When ordered Sc0.875In0.125N (space group P2/m, monoclinic) ((001) in-plane biaxial strain of +1.5%) is calculated with PET-OMat-S+D3(BJ) (machine-learned potential), the total energy per atom referenced to zero strain is 7.154 meV atom⁻¹ and the mean in-plane normal stress in the tension-positive convention is 6.542 GPa.
When cubic LaAlO3 (space group Pm-3m) (-2% uniaxial strain along [110]) is calculated with PBEsol, the total energy per atom referenced to zero strain is 5.138 meV atom⁻¹ and the uniaxial normal stress (compression negative) is -7.531 GPa.
We ran rigid-ion Morse (force field) on TiSiO4 (space group C2) (+0.5% biaxial strain in the (100) plane) and found that its total energy per atom referenced to zero strain is 0.067 meV atom⁻¹ and its mean in-plane normal stress in the tension-positive convention is 0.115 GPa.
When BAlSb2 (space group P-4m2, tetragonal) (uniaxially strained by +1.2% along [110]) is calculated with MACE-MPA-0 (machine-learned potential), the total energy per atom referenced to zero strain is 0.444 meV atom⁻¹ and the uniaxial normal stress (compression negative) is 0.501 GPa.
When GeSi2O6 (space group C222, orthorhombic) (uniaxially strained by +1% along [100]) is calculated with rigid-ion Morse (force field), the total energy per atom referenced to zero strain is 0.550 meV atom⁻¹ and the uniaxial normal stress (compression negative) is 1.191 GPa.
We ran EAM (force field) on ordered W0.5Mo0.5 (space group Cmmm, orthorhombic) ((010) in-plane biaxial strain of +4.5%) and found that its total energy per atom referenced to zero strain is 87.89 meV atom⁻¹ and its mean in-plane normal stress in the tension-positive convention is 18.08 GPa.
When InGa2P2As (space group Imm2, orthorhombic) (under uniaxial strain of +2.4% in the [100] direction, other dimensions fixed) is calculated with PBE, the total energy per atom referenced to zero strain is 5.045 meV atom⁻¹ and the uniaxial normal stress (compression negative) is 2.771 GPa.
When a two-dimensional (2D) nanosheet of HfSSe (+1.6% uniaxial strain along the shortest lattice vector) is calculated with MACE-MPA-0 (machine-learned potential), the total energy per atom referenced to zero strain is 2.125 meV atom⁻¹ and the uniaxial stress (tension positive) is 1.048 N/m.
We ran PET-OMAD-S (machine-learned potential) on lithium tantalum niobium oxide (Li2TaNbO6) (space group R3, rhombohedral) (uniaxially strained by +1% along [0001]) and found that its total energy per atom referenced to zero strain is 0.691 meV atom⁻¹ and its uniaxial normal stress (compression negative) is 2.070 GPa.
When cubic rhenium(VI) oxide (space group Pm-3m, cubic) (uniaxially strained by +2% along [001]) is calculated with MACE-MPA-0 (machine-learned potential), the total energy per atom referenced to zero strain is 9.298 meV atom⁻¹ and the uniaxial normal stress (compression negative) is 10.63 GPa.
When indium(III) nitride ((11-20) in-plane biaxial strain of -1.5%) is calculated with PBE, the total energy per atom referenced to zero strain is 4.612 meV atom⁻¹ and the mean in-plane normal stress in the tension-positive convention is -3.029 GPa.
We ran GFN1-xTB (tight binding) on a sheet of Nb2SnMoS8 (+3.2% uniaxial strain along a shortest lattice vector, other dimensions held) and found that its total energy per atom referenced to zero strain is 5.842 meV atom⁻¹ and its uniaxial stress (tension positive) is 1.903 N/m.
We ran optB88-vdW on Zn2SnSiO6 (space group R3) (+3.38% shear strain between [0001] and [1-100]) and found that its total energy per atom referenced to zero strain is 2.359 meV atom⁻¹ and its τ is 2.911 GPa.
When zinc hafnium tin oxide (Zn2HfSnO6) (space group R3, rhombohedral) (uniaxially strained by -0.5% along [11-20]) is calculated with PBEsol, the total energy per atom referenced to zero strain is 0.224 meV atom⁻¹ and the uniaxial normal stress (compression negative) is -1.098 GPa.
When ordered Si0.25Ge0.75C (space group P-43m, cubic) (uniaxially strained by -1% along [001]) is calculated with SevenNet-0 (machine-learned potential), the total energy per atom referenced to zero strain is 0.725 meV atom⁻¹ and the uniaxial normal stress (compression negative) is -1.983 GPa.
We ran LDA on brucite-type H2CdO2 ((0001) in-plane biaxial strain of -0.5%) and found that its total energy per atom referenced to zero strain is 0.236 meV atom⁻¹ and its mean in-plane normal stress in the tension-positive convention is -0.816 GPa.